First-principles data

the reaction Ru(CH3)Cp(CO)2* → Ru(cyclo[CCHCHCHCH])(CH3)(CO)2* + H* on Ru(0001) precovered with 7.5 NH per nm², 1.59 nm² cell / rev-vdW-DF2 (remark: the layer has a lower arrangement that the search missed) / breaking C-H bond distance at the TS 1.48 Å / imaginary frequency of the transition state (magnitude, rigid slab) 808 cm^-1 / total net Bader charge of the adsorbed species in the TS geometry -1.21 e / ΔZPE‡ (forward) -0.15 eV
bond cleavage in CH3CH2I* yielding CH3CHI* and H* on the (111) facet of Ir after preadsorption of 1.9 C5H4Et per nm², in-plane cell area 1.61 nm² / rev-vdW-DF2 (remark: a reactant or product has no intact minimum) / breaking C-H bond distance at the TS 1.27 Å / imaginary frequency of the transition state (magnitude, rigid slab) 352 cm^-1 / total net Bader charge of the adsorbed species in the TS geometry 0.12 e / ΔZPE‡ (forward) -0.12 eV
C2H6* → C2H5* + H* on Rh(100) / rev-vdW-DF2 / breaking C-H bond distance at the TS 1.54 Å / imaginary frequency of the transition state (magnitude, rigid slab) 789 cm^-1 / total net Bader charge of the adsorbed species in the TS geometry -0.01 e / ΔZPE‡ (forward) -0.13 eV